First-principles data

formula, case, theory, remark, result
gas-phase oxidative addition TaHCp2 + N2H4 → TaH(NH2)2Cp2, -, ωB97M-V//ωB97X-D3(BJ), this method missed its lab check on activation energies; strong spin-orbit coupling is left out, relative enthalpy of the triplet transition state for step 2 of 2 at 298 K (separated reactants = 0) 159.3 kJ/mol
gas-phase ligand exchange Ir(acac)(cod) + AlCl3 → Ir(cod)Cl + Al(acac)Cl2, "acac: acetylacetonate, cod: 1,5-cyclooctadiene", PBE0-D3(BJ)//ωB97X-D3(BJ), not checked against measurements; a lower saddle may exist, "ΔH_TS (298 K, singlet, step 1 of 2, vs. separated reactants) -17.1 kJ/mol"
gas-phase oxygen transfer Rh(MeCp) + N2O → RhO(MeCp) + N2, -, ωB97M-V//ωB97X-D3(BJ), "this method missed its lab check on activation energies; spin-contaminated; part of the path wasn't followed, so the barrier may be higher; a far lower saddle may exist", enthalpy barrier at 298 K for the singlet channel relative to the free reactants 17.6 kJ/mol
the gas-phase ligand exchange Pt(acac)2 + SiH(CH3)3 → PtH(acac) + Si(CH3)3(OC(CH3)(CHC(CH3)(O))), acac: acetylacetonate, r2SCAN-D4//ωB97X-D3(BJ), not checked against measurements, "ΔH_TS (298 K, singlet, step 1 of 2, vs. separated reactants) 99.2 kJ/mol"
gas-phase silylation Ir(cod)Cp + SiH4 → Ir(SiH3)(cod) + CpH, "cod: 1,5-cyclooctadiene", PBE0-D3(BJ)//ωB97X-D3(BJ), not checked against measurements; a lower saddle may exist, "ΔH_TS (298 K, singlet, step 2 of 2, vs. separated reactants) 103.5 kJ/mol"
the gas-phase protolysis Rh(NH2)2Cl + NH3 → Rh(NH2)3 + HCl, -, r2SCAN-D4//ωB97X-D3(BJ), "the same calculation in ωB97M-V missed its lab check on activation energies; DFT didn't confirm the whole path; the saddle lies below the separated products; part of the path wasn't followed, so the barrier may be higher", enthalpy barrier at 298 K for the singlet channel relative to the free reactants 32.3 kJ/mol
gas-phase reaction Al(CH3)3 + Si(OH)3(Si(OH)3) → Al(Si(OH)3)(CH3)2 + Si(OH)3(CH3), "second reactant: a molecular model of an oxygen vacancy, which is an Si-Si bond; surface modeled: silica", PBE0-D3(BJ)//ωB97X-D3(BJ), "not checked against measurements; another of the model's groups binds in the highest saddle, which may lie too low", "ΔH_TS (298 K, singlet, step 2 of 2, vs. separated reactants) -39.5 kJ/mol"
the gas-phase reaction Mo(N(CH3)2)4 + cyclo[NHSiH2NHSiH2] → Mo(NHSiH2NHSiH2N(CH3)2)(N(CH3)2)3, second reactant: a molecular model of a silazane ring of two Si; surface modeled: silicon nitride, PBE0-D3(BJ)//ωB97X-D3(BJ), "not checked against measurements; a structure keeps a stray imaginary mode; part of the path wasn't followed, so the barrier may be higher; one step's saddle wasn't found in DFT", "ΔH_TS (298 K, singlet, step 1 of 2, vs. separated reactants) -4.8 kJ/mol"